Calculated properties

At the HISS level, a C vacancy near the interface of SiO2 on 4H-SiC(11-20) (0.8 Å into the 4H-SiC from interface 2, at a site bonded to 1 O + 3 Si) (remark: one site in one model; a metastable level in HSE06; the defect moves or rebonds away from this site; the same calculation in HSE06 missed its lab check) shows a (+2/+1) charge transition level above the VBM of 4H-SiC of 2.66 eV. At the TASK level, a near-interface O vacancy in Al2O3/4H-SiC(0001) (2.2 Å into the amorphous Al2O3 from interface 2, the C face, (000-1), of 4H-SiC against Al2O3, at a site bonded to 3 Al) (remark: one site in one model; a metastable level in HSE06; includes a wider rearrangement of the stack; not converged with the cell's size; a lower structure may be missing; the same calculation in HSE06 missed its lab check) shows a (+2/+1) charge transition level above the VBM of 4H-SiC of 1.50 eV.